First-principles data

At the vdW-DF2 level, rhombohedral molybdenum hexafluoride (space group R-3) (constrained to the ReF6 lattice) shows a calculated bandgap energy of 3.52 eV. According to HSEsol, hexagonal Mg2LaZnAs3 (space group P63/mmc) has a calculated bandgap energy of 1.00 eV. At the HSE06+D3(BJ) level, CI3F (space group Pnma) shows a calculated bandgap energy of 2.83 eV. According to RS-DDH, monoclinic C7H3BrN4 (space group P21) (pressure: 1.5 GPa) has a calculated bandgap energy of 4.25 eV. According to MS2, orthorhombic Pt3CuAl4 (space group Pmmm) has a calculated bandgap energy of 0.00 eV. At the PBEsol level, Ba2TlSbO6 (space group Fm-3m) (-4.5% biaxial strain in the (001) plane, other dimensions held) shows a calculated bandgap energy of 0.41 eV. According to LDA, monoclinic BaSb3 (space group P21/c) has a calculated bandgap energy of 0.22 eV. At the HISS level, monoclinic Mg2VO3 (space group C2/m) shows a calculated bandgap energy of 4.20 eV.